DFT results

- SnGeSb2 in I-42d, Bi substituting for Sn, 12.5% Bi: GGA-PBEsol a-axis lattice constant 8.155 Å, c 6.178 Å, mean distance between the dopant and its 6 nearest neighbours 3.134 Å, volume change per atom 0.623 %
- Pb3ZrTi2O9 in Pmm2, neutral Zr-on-Pb antisite (site 1 of 2), 30-atom cell, from the pure elements: SevenNet-0 (machine-learned potential) E_f -2.8 eV
- tetragonal Ga3SbS4(100) surface in I4/mmm, 13.7 Å thin film: GGA-PBE avg. NN distance rNN 2.617 Å, extent of the slab's atomic coordinates along the surface normal 11.02 Å, separation of the closest pair of atoms 2.508 Å
- monoclinic Na4Mg4SbP3 in Cm: r²SCAN average distance d_avg from P to the 3 nearest atoms 2.533 Å, average distance d_avg from Sb to the 3 nearest atoms 2.696 Å
- trigonal NbSiC2 in P3m1, substitutional W on the Nb site (site 1 of 2), substitution level 1/8: LAK density of states within about 0.4 eV of the Fermi energy 0.288 states/eV per atom
- alpha-tantalum metal(110) surface, 4.6 Å thin film: GGA-PBEsol density of states within about 0.2 eV of the Fermi energy 1.490 states/eV per atom
- RuCoNiSi6 in Imm2: PET-OMat-S (machine-learned potential) (remark: without LO-TO splitting) ω_max(Γ) 363 cm^-1
- Cd2SbPS6, neutral S vacancy (3-fold site) in a sheet, 30-atom simulation cell, with respect to the elemental phases: GGA-PBE (remark: doubtful: it includes the strain energy of another functional's geometry) E_f -0.4 eV